Formula & Space group & Case & Method & Remark & Result \\
\hline
Au$_2$NiZn$_3$ & P4/mmm & - & PBEsol+DMFT & - & largest long-lived d-shell local moment in the paramagnetic state 0.049 Bohr magnetons; largest unscreened (instantaneous) d-shell local moment 0.872 Bohr magnetons; m*/m$_{band}$ 1.116 \\
Ca$_3$S$_4$Sr & P4/mmm & -1.5% uniaxial strain parallel to [110] & r²SCAN & - & softest optical mode frequency at q = 0 (negative if unstable) 74.65 cm^-1; average ε$_∞$ 4.524; long-wavelength index of refraction (isotropic average) 2.127 \\
RhRuTa$_2$ & Fm$\bar{3}$m & - & DFT-LDA & - & electronic density of states near the Fermi level (within about 0.2 eV) 1.471 states/eV per atom; ⟨v$_F$⟩ 3.348 10⁵ m/s \\
HfIr2Zn & Fm-3m & - & DFT-LDA & - & formation enthalpy -0.81 eV/atom \\
C$_2$YZr & P4/mmm & - & DFT-LDA & - & electronic density of states near the Fermi level (within about 0.2 eV) 0.412 states/eV per atom; ⟨v$_F$⟩ 6.364 10⁵ m/s \\
BiBr$_6$Cs$_2$Li & Fm$\bar{3}$m & - & PBE0 & - & computed direct band gap 4.798 eV \\
CdMgTe$_3$Zn & P6$_3$mc & - & GGA-PBEsol & without LO-TO splitting & highest phonon wavenumber at q = 0 (without LO–TO splitting) 279 cm^-1 \\
AgCo$_3$NbNi & R3m & - & DFT-LDA & - & electronic density of states near the Fermi level (within about 0.4 eV) 1.196 states/eV per atom; spin polarization near the Fermi level -24.22 %; largest atomic spin magnetic moment 0.447 Bohr magnetons \\
Al$_2$In$_2$N$_5$Sc & R3m & - & GGA-PBEsol & doubtful & ε$_s$ 11.5 \\
Ag$_2$In$_3$LiO$_6$ & C2/m & - & HSE & - & computed VBM–CBM gap 2.01 eV \\
F$_2$HIn & C2/m & - & r²SCAN & - & largest normal-mode wavenumber at the simulation cell's Brillouin-zone center 1216 cm^-1 \\
O$_4$Zn$_2$Zr & Pbam & - & DSH & - & computed direct band gap 5.575 eV \\